Simulation summary

Q: What does LAK on r²SCAN geometries give for an O atom (bonded to 2 In and 1 Zn at 1.94 to 2.23 Å) in amorphous InGaZnO4 with a low mass density of 5.24 g cm⁻³ (non-defective cell, melt-quench realization 4) (remark: such values missed their lab check; a learned potential made the glass)?
A: The quadrupole coupling C_Q of ¹⁷O is 4.09 MHz.

Task: estimate the r²SCAN with semicore states result for an O atom (bonded to 2 In and 1 Ga at 1.81 to 2.08 Å) in amorphous indium gallium zinc oxide with an atomic ratio of In:Ga:Zn = 3:1:2 (non-defective cell, melt-quench realization 4) (remark: such values missed their lab check; a learned potential made the glass).
Answer: quadrupole coupling C_Q of ¹⁷O 4.29 MHz

Task: estimate the r²SCAN with semicore states result for an O atom (bonded to 4 In at 2.10 to 2.37 Å) in amorphous indium gallium zinc oxide with an atomic ratio of In:Ga:Zn = 3:1:1 (non-defective cell, melt-quench realization 3) (remark: such values missed their lab check; a learned potential made the glass).
Answer: quadrupole coupling C_Q of ¹⁷O 1.89 MHz

Q: What does HSE06 on r²SCAN geometries give for an O atom (bonded to 3 In; 3.86 Å from the defect) at an O vacancy holding one H (charge +1; as H on metal; the missing O was bonded to 3 In; nearest metals In at 2.1 Å, In at 2.3 Å, In at 3.1 Å, In at 3.7 Å and In at 3.9 Å) in glassy In2O3 (remark: such values missed their lab check; a learned potential made the glass; includes a lasting rearrangement of the glass)?
A: The quadrupole coupling C_Q of ¹⁷O is 4.03 MHz.

Q: What does r2SCAN meta-GGA give for an O atom (bonded to 2 In, 1 Ga and 1 Zn; 3.15 Å from the defect) at an O vacancy (charge +2; the missing O was bonded to 1 In, 1 Ga and 2 Zn; nearest metals Zn at 2.3 Å, Zn at 2.3 Å, Ga at 2.9 Å, Ga at 3.2 Å and In at 3.7 Å) in amorphous indium gallium zinc oxide with an atomic ratio of In:Ga:Zn = 4:2:3 (remark: such values missed their lab check; a learned potential made the glass; includes a lasting rearrangement of the glass)?
A: The quadrupole coupling C_Q of ¹⁷O is -3.33 MHz and the field-gradient asymmetry η is 0.52.

Q: What does LAK on r²SCAN geometries give for an O atom (bonded to 3 In and 1 Ga; 3.79 Å from the defect) at interstitial H (charge +1; as a hydroxyl; nearest metals In at 2.7 Å, In at 2.7 Å, In at 2.8 Å, In at 3.0 Å and In at 3.1 Å) in amorphous indium gallium zinc oxide with an atomic ratio of In:Ga:Zn = 4:1:1 (remark: such values missed their lab check; a learned potential made the glass; the structure isn't a minimum in HSE06; includes a lasting rearrangement of the glass)?
A: The quadrupole coupling C_Q of ¹⁷O is -2.18 MHz.

Q: What does LAK on r²SCAN geometries give for an O atom (bonded to 3 Ga; 2.57 Å from the defect) at an O vacancy holding two H (charge +2; as one H on metal and a hydroxyl; the missing O was bonded to 3 Ga; nearest metals Ga at 1.6 Å, Ga at 2.0 Å, Ga at 2.7 Å, Ga at 3.4 Å and Ga at 3.4 Å) in amorphous GaZnO_x (Ga/Zn = 2/1) (remark: such values missed their lab check; a learned potential made the glass; includes a lasting rearrangement of the glass)?
A: The quadrupole coupling C_Q of ¹⁷O is 5.36 MHz.

Q: What does LAK on r²SCAN geometries give for an O atom (bonded to 2 Ga and 1 Zn; 3.05 Å from the defect) at an O vacancy (charge +2; the missing O was bonded to 1 Ga and 2 Zn; nearest metals Ga at 1.8 Å, Zn at 2.1 Å, Zn at 2.2 Å, Ga at 3.2 Å and Zn at 3.5 Å) in amorphous GaZnO_x (Ga/Zn = 1/1) (remark: such values missed their lab check; a learned potential made the glass)?
A: The quadrupole coupling C_Q of ¹⁷O is 5.07 MHz.

Q: What does r2SCAN meta-GGA give for an O atom (bonded to 4 In; 3.44 Å from the defect) at an O vacancy (charge 0; the missing O was bonded to 3 In; nearest metals In at 1.7 Å, In at 1.8 Å, In at 2.8 Å, In at 3.3 Å and In at 3.7 Å) in amorphous In-Zn oxide (In:Zn = 2:1) (remark: such values missed their lab check; a learned potential made the glass)?
A: The quadrupole coupling C_Q of ¹⁷O is -2.11 MHz and the field-gradient asymmetry η is 0.20.

Task: estimate the LAK on r²SCAN geometries result for an O atom (bonded to 3 Ga at 1.86 to 1.89 Å) in amorphous In-Ga-Zn oxide (In:Ga:Zn = 1:3:2) (defect-free, quenched sample 1) (remark: such values missed their lab check; a learned potential made the glass).
Answer: quadrupole coupling C_Q of ¹⁷O 5.31 MHz

Task: estimate the LAK on r²SCAN geometries result for an O atom (bonded to 1 In and 2 Ga; 3.40 Å from the defect) at interstitial H (charge -1; as a hydroxyl; nearest metals Zn at 2.5 Å, Zn at 2.6 Å, In at 2.6 Å, In at 2.8 Å and Ga at 2.8 Å) in amorphous In-Ga-Zn oxide (In:Ga:Zn = 2:1:1) (remark: such values missed their lab check; a learned potential made the glass; metals trap two of the electrons, and in HSE06 such forms are almost never as stable as charge +1; includes a lasting rearrangement of the glass).
Answer: quadrupole coupling C_Q of ¹⁷O 5.41 MHz

Task: estimate the HSE06 on r²SCAN geometries result for an O atom (bonded to 2 Ga and 2 Zn; 3.64 Å from the defect) at an O vacancy holding one H (charge -1; as H on metal; the missing O was bonded to 1 In and 2 Zn; nearest metals Zn at 1.6 Å, Zn at 1.9 Å, In at 2.0 Å, Zn at 3.0 Å and Zn at 3.1 Å) in amorphous indium gallium zinc oxide with an atomic ratio of In:Ga:Zn = 1:1:2 (remark: such values missed their lab check; a learned potential made the glass; it may ionize in a larger cell; metals trap two of the electrons, and in HSE06 such forms are almost never as stable as charge +1).
Answer: quadrupole coupling C_Q of ¹⁷O 5.15 MHz